DFT results

PBEsol+DMFT gives L12 Rh$_{3}$V (-0.75% [111] uniaxial strain) a highest long-lived on-site d-electron moment in the paramagnetic (PM) phase of 0.108 μ_B, a largest instantaneous d-shell magnetic moment of 1.853 μ_B and a m*/m$_{band}$ of 1.197.
PBEsol+DMFT gives the iron tin germanide Fe$_{6}$SnGe [P4/mmm] (cell parameters taken from Fe$_{6}$GaGe) a highest long-lived on-site d-electron moment in the paramagnetic (PM) phase of 1.711 μ_B and a largest instantaneous d-shell magnetic moment of 2.271 μ_B.
PBEsol+DMFT gives the nickel gold telluride NiAuTe [F-43m] (cell parameters taken from NiCuTe) a highest long-lived on-site d-electron moment in the paramagnetic (PM) phase of 0.054 μ_B, a largest instantaneous d-shell magnetic moment of 0.922 μ_B and a m*/m$_{band}$ of 1.176.
PBEsol+DMFT gives the nickel telluride NiTe$_{2}$ [Pa-3] a highest long-lived on-site d-electron moment in the paramagnetic (PM) phase of 0.113 μ_B, a largest instantaneous d-shell magnetic moment of 1.007 μ_B and a m*/m$_{band}$ of 1.242.
PBEsol+DMFT gives the niobium vanadium nitride NbVN$_{2}$ [Pmm2] (2:2 superlattice) a highest long-lived on-site d-electron moment in the paramagnetic (PM) phase of 0.075 μ_B, a largest instantaneous d-shell magnetic moment of 1.677 μ_B and a m*/m$_{band}$ of 1.150.
PBEsol+DMFT gives TiSiC$_{2}$ [P-4m2] a highest long-lived on-site d-electron moment in the paramagnetic (PM) phase of 0.000 μ_B and a largest instantaneous d-shell magnetic moment of 1.441 μ_B.
PBEsol+DMFT gives CuSiO3 [Pmma] (+3% uniaxial strain along [010]) (remark: not the ground state) a highest long-lived on-site d-electron moment in the paramagnetic (PM) phase of 0.861 μ_B and a largest instantaneous d-shell magnetic moment of 0.939 μ_B.
PBEsol+DMFT gives the nickel silicide NiSi$_{2}$ [Pnnm] a highest long-lived on-site d-electron moment in the paramagnetic (PM) phase of 0.013 μ_B, a largest instantaneous d-shell magnetic moment of 0.975 μ_B and a m*/m$_{band}$ of 1.067.
PBEsol+DMFT predicts that NbSi$_{5}$C$_{6}$ [P3m1] has a highest long-lived on-site d-electron moment in the paramagnetic (PM) phase of 0.212 μ_B, a largest instantaneous d-shell magnetic moment of 1.641 μ_B and a m*/m$_{band}$ of 1.101.
PBEsol+DMFT gives the silver manganese indium telluride AgMnInTe$_{3}$ [P1] a highest long-lived on-site d-electron moment in the paramagnetic (PM) phase of 4.751 μ_B and a largest instantaneous d-shell magnetic moment of 4.778 μ_B.
PBEsol+DMFT predicts that the Ni-In compound Ni$_{5}$In [P-62m] has a highest long-lived on-site d-electron moment in the paramagnetic (PM) phase of 0.242 μ_B, a largest instantaneous d-shell magnetic moment of 1.020 μ_B and a m*/m$_{band}$ of 2.035.
PBEsol+DMFT gives spinel MgV2O4 [Fd-3m] (+1% biaxial strain in the (001) plane) (remark: not the ground state) a highest long-lived on-site d-electron moment in the paramagnetic (PM) phase of 1.921 μ_B and a largest instantaneous d-shell magnetic moment of 2.140 μ_B.
PBEsol+DMFT predicts that the vanadium niobium molybdenum phosphide VNbMoP$_{3}$ [R3] (under biaxial strain of +0.8% in the (0001) plane) has a highest long-lived on-site d-electron moment in the paramagnetic (PM) phase of 0.215 μ_B, a largest instantaneous d-shell magnetic moment of 1.860 μ_B and a m*/m$_{band}$ of 1.181.
PBEsol+DMFT gives Mo4Si3Ge [C2/m] a highest long-lived on-site d-electron moment in the paramagnetic (PM) phase of 0.146 μ_B, a largest instantaneous d-shell magnetic moment of 1.750 μ_B and a m*/m$_{band}$ of 1.136.
PBEsol+DMFT gives the V-Ga-Fe compound VGaFe$_{2}$ [P4/mmm] (cell parameters taken from VGaRu$_{2}$) a highest long-lived on-site d-electron moment in the paramagnetic (PM) phase of 0.580 μ_B, a largest instantaneous d-shell magnetic moment of 1.924 μ_B and a m*/m$_{band}$ of 1.830.
PBEsol+DMFT gives Mn$_{4}$Mg$_{4}$Si$_{3}$Ge [I4mm] (remark: not the ground state) a highest long-lived on-site d-electron moment in the paramagnetic (PM) phase of 2.208 μ_B and a largest instantaneous d-shell magnetic moment of 2.763 μ_B.